DFT results

1. BaCdBiF (P4/nmm, no. 129): r2SCAN meta-GGA (remark: doubtful: the cell is unstable against strain in DFT) shear modulus (VRH average) 17.84 GPa, VRH Young's modulus 46.57 GPa, stiffness matrix element C11 87.50 GPa, stiffness matrix element C12 18.37 GPa, stiffness matrix element C13 28.86 GPa, stiffness matrix element C33 44.44 GPa
2. InAlP2 (P3m1): GW (G0W0@PBE) calculated energy gap 2.1 eV; vs measured: Al0.5In0.5P (alloy, F-43m): smallest direct gap 2.61 eV (film, 6e+17 carriers per cm³, p-type cladding layer in laser structure, photoreflectance)